| Compound | System | Theory | Remark | Quadrupole coupling C_Q of ⁶⁷Zn [MHz] |
|---|---|---|---|---|
| amorphous GaZnO_x (Ga/Zn = 1/5) | Zn atom (bonded to 3 O; to 4 O without the defect; 3.00 Å from the defect) at interstitial H (charge -1; as H on metal; nearest metals Zn at 1.6 Å, Zn at 1.8 Å, Zn at 3.0 Å, Zn at 3.0 Å and Zn at 3.2 Å) | LAK on r2SCAN geometries | such values missed their lab check; a learned potential made the glass; usually not the lowest form at this charge | 51.3 |